| Crystal | Symmetry | Theory | Band gap shift due to zero-point motion in a fixed cell, with phonons from r2SCAN [meV] | Band gap renormalization at 300 K (fixed lattice, r2SCAN phonons) [meV] |
|---|---|---|---|---|
| SrAu2O4 | I41/a, #88 | r2SCAN's harmonic phonons | -271 | -384 |